When Cs1 Cu3 O2 [P-3m1, trigonal] is calculated with DFT (r2SCAN), the high-frequency dielectric constant is 4.50, the minimum optical phonon frequency at q = 0 is 44 cm⁻¹, the wavenumber of the highest vibrational mode at the Brillouin zone center with TO–LO splitting is 638 cm⁻¹, the wavenumber of the lowest infrared-active vibration is 44 cm⁻¹ and the birefringence in the static limit is 0.89.

We ran DFT (r2SCAN) on the (201) surface of AuSi [Pnma] and found that its workfunction is 4.84 eV.

When Mg1 Sn1 Zr6 [P-6m2, hexagonal] is calculated with DFT (r2SCAN), the elastic shear modulus is 47 GPa and the Young modulus is 122 GPa.

We ran DFT (r2SCAN) on a (10-14)-oriented calcite-type gallium orthoborate surface and found that its ionisation energy is 7.77 eV.

When C3 Cr2 Ta2 [C2/m, monoclinic] is calculated with DFT (r2SCAN), the average interband ε2 from 800 to 2500 nm is 40.2, the mean absorption cross section per unit volume of a small sphere in water at wavelengths from 700 to 1350 nm is 4.4 μm² per μm³ and the mean absorption cross section per unit volume of a small sphere in water at wavelengths from 400 to 700 nm is 13.3 μm² per μm³.

We ran PBEsol, with HSE06's band energies on AgZn2BO4 [I-42m] and found that its weighted electron mobility μ(m*_DOS/me)^(3/2) is 32 cm2/V·s and its electron mobility μn parallel to c (tetragonal, trigonal or hexagonal symmetry) is 150 cm2/V·s.

When Sc3SnO [P4/mbm] is calculated with DFT (r2SCAN), the crystal density is 5.07 g/cc, the decomposition energy (negative if stable) is 61 meV/atom, the cohesive energy (E_coh) is 5.27 eV per atom and the D(EF) is 0.60 per eV per atom.

When Y4Ga2O9 [P21/c] is calculated with DFT (r2SCAN), the elastic shear modulus is 63 GPa and the Young modulus is 163 GPa.

When Al1 Sn1 V4 [Cmmm, orthorhombic] is calculated with DFT (r2SCAN), the current spin polarization (I_maj − I_min)/(I_maj + I_min) is 0.00 %, the minimum directional plasma frequency is 0.69 eV, the free-carrier plasma frequency along the direction where it is highest is 2.60 eV, the product of bulk resistivity and electron mean free path is 20.8 10⁻¹⁶ Ω m², the ρ0λ along the optimal transport axis is 14.1 10⁻¹⁶ Ω m² and the ρ0λ along the worst transport axis is 142.7 10⁻¹⁶ Ω m².

Measurements on BaSnO3 (Pm-3m) find a thermal conductivity of 9.7 W/(m K) (cubic, ceramic, 298 K). We ran Boltzmann equation in r²SCAN on cubic barium metastannate [Pm-3m, cubic] and found that its coherence fraction κC/(κP + κC) at 300 K from r2SCAN BTE calculations is 3.55 %, its max-to-min anisotropy ratio of the phonon thermal conductivity at 300 K from r²SCAN BTE calculations is 1.00, its lattice thermal conductivity along the least conductive direction at 300 K (r2SCAN) is 8.42 W/m·K, its mean relative phonon linewidth at 300 K (BTE, r2SCAN) is 2.28 % and its Tr(κL)/3 at 300 K from DFT (r2SCAN) and the Boltzmann transport equation is 8.42 W/m·K.

We ran r²SCAN+rVV10 on Ag2MgGeTe4 [I-4] and found that its aa component of the lattice thermal conductivity tensor at 300 K (BTE with r2SCAN force constants) is 0.93 W/m·K, its lattice thermal conductivity along the b axis at 300 K (BTE, r2SCAN) is 0.93 W/m·K, its c-axis lattice thermal conductivity at 300 K from the Boltzmann transport equation with r2SCAN is 0.84 W/m·K, its phonon mean free path at which the normalized cumulative κL reaches 0.5 (BTE with r2SCAN, T = 300 K) is 35.6 nm, its mean κ_lat at 300 K with no phonon–isotope scattering (r2SCAN phonon BTE) is 0.90 W/m·K and its four-phonon scattering fraction for heat-carrying modes at 300 K from the Boltzmann transport equation with r2SCAN is 27.4 %.

We ran PBEsol, with the gap widened to HSE06's on Hf1 Rb1 Se3 Tl1 [P21/m, monoclinic] and found that its electronic part of the relative permittivity after widening the bandgap to that of HSE06 is 6.8 and its ε_static (Eg widened to the HSE06 value) is 19.6.